[HSE06 on r2SCAN geometries] amorphous Ga-Zn oxide (Ga:Zn = 2:1), O atom (bonded to 2 Ga and 1 Zn at 1.82 to 2.00 Å), defect-free, quenched sample 1 (remark: such values missed their lab check; a learned potential made the glass): quadrupole coupling C_Q of ¹⁷O = 5.07 MHz
[r2SCAN+rVV10] m-HfO2(-111) with 2.3 terminal and 2.3 bridging OH nm⁻², after Cl substitution of 3.1 OH nm⁻², lateral cell area of 1.31 nm²: number of broken back bonds in the cell = 0.0
[HSE06 on r2SCAN+rVV10 geometries] Hf_Al substitutional defect at the 180° DW on (11-20) in wz-AlN, a-plane (armchair) inversion domain boundary, q = +1, one defect in every 107 Å² of boundary, no bowing during motion (remark: not checked against measurements): barrier for the same area of wall without the defect = 2.017 eV
[DFT (PBEsol)] hydroxylated wurtzite ZnO(0001), with 5.6 bridging OH per nm², band of the bend of OH bonded to three Zn (the higher in wavenumber of 2 such; 4 modes per cell) at the reacting site before the step O-H* + MoO2Cl2 → O-MoO2Cl* + HCl, 1.1 nm² cell (remark: such values missed their lab check in r2SCAN+rVV10; the slab has an unscreened polarization field): harmonic wavenumber (intensity-weighted mean) = 579 cm-1
[B2GP-PLYP-D3(BJ)//ωB97X-D3(BJ)] gas-phase dissociative ionization e⁻ + AlMe(O2CH) → AlMe + O2CH⁺ (rearranged) + 2 e⁻ (remark: not checked against measurements): thermochemical threshold energy at 0 K = 11.71 eV
[HSE06 on r2SCAN geometries] a-In2O3, O atom (bonded to 4 In; 3.62 Å from the defect) at interstitial H (charge +1; as a hydroxyl; nearest metals In at 2.6 Å, In at 2.6 Å, In at 2.8 Å, In at 2.8 Å and In at 3.5 Å) (remark: such values missed their lab check; a learned potential made the glass): quadrupole coupling C_Q of ¹⁷O = 2.26 MHz
[r2SCAN on HSE06 geometries] monoclinic ZrO2, hydrogen interstitial paired with a native oxygen interstitial, charge 0, spin 1/2, about C1 symmetry, nucleus: Zr with 8 O at 2.06 to 2.36 Å, 4.26 Å from the atom with the most spin (remark: this charge is never the stable one): quadrupole coupling eQVzz/h of ⁹¹Zr = -28.6 MHz, net spin on the atom (in its Voronoi cell) = 0.009 electrons
[r2SCAN+rVV10] (001)-oriented polar orthorhombic Hf0.5Zr0.5O2 (space group Pca2_1) between short-circuited (110)-oriented molybdenum electrodes, 8 cation planes thick, ordered alloy, bcc Mo strained to fit the film, abrupt single-domain model, polarization counted from cubic fluorite, with 1/2 O added for each outermost cation at its top interface, polarized toward the top interface, planes counted from the interface that the polarization points away from (remark: not checked against measurements): mean cation Bader charge in cation plane 7 = 2.66 e, mean cation Bader charge in cation plane 8 = 2.45 e
[r2SCAN-D4//ωB97X-D3(BJ)] splitting of a free PF3 molecule into neutral PF2 and F fragments (remark: not checked against measurements): bond dissociation energy at 0 K = 5.52 eV
[LAK on r2SCAN geometries] amorphous Ga2O3, O atom (bonded to 3 Ga; 3.93 Å from the defect) at an O vacancy (charge +2; the missing O was bonded to 3 Ga; nearest metals Ga at 2.2 Å, Ga at 2.4 Å, Ga at 2.7 Å, Ga at 3.4 Å and Ga at 3.5 Å) (remark: such values missed their lab check; a learned potential made the glass): quadrupole coupling C_Q of ¹⁷O = 4.69 MHz
[rev-vdW-DF2] H/Si(001)-(2×1) (fully covered apart from the reacting sites), band of the symmetric As-H stretch of AsH2 bonded to Ge (one mode per cell) at the reacting site after the step AsH3(g) → AsH2* + H* (at the two atoms of one dimer (bare Ge and bare Ge)), lateral cell size 2.4 nm² (remark: the product may have lower forms): mean length of the stretching bonds = 1.538 Å
[ωB97M-V//r2SCAN+rVV10] amorphous SiO2 with 4.1 OH per nm², Mo(CO)6 adsorbed on a full inhibitor layer of butanoic acid (bound by nPrCOOH + OH* → C4H7O2* + H2O; 3.4 per nm²), 1.45 nm² cell (remark: not checked against measurements; one patch of a glass that a learned potential made; the slab has a lower form): molecular adsorption energy (negative if bound) = -0.59 eV